* Ta4W3Ir (space group Pmmm, #47), point defect Hf_Ta (next to 8 W), 6.25% Hf doping: HSE12s D(E) averaged from about 0.4 eV below to about 0.4 eV above E_F 0.448 states/eV per atom
* Pd2Cu7Al2Sn (space group Imm2, #44): DFT-r2SCAN D(E) averaged from about 0.4 eV below to about 0.4 eV above E_F 0.316 states/eV per atom
* 1T-VSe2 (space group P-3m1), Pb substituting for V, 11.1% Pb: rVV10 D(E) averaged from about 0.4 eV below to about 0.4 eV above E_F 0.721 states/eV per atom, cell spin magnetic moment 0.000 μB, maximum spin magnetic moment on a single atom 0.000 μB
* TiTaAl4 (space group I-4m2, #119), point defect N_i⁰, 24-atom supercell: DFT-HSE06 D(E) averaged from about 0.4 eV below to about 0.4 eV above E_F 0.390 states/eV per atom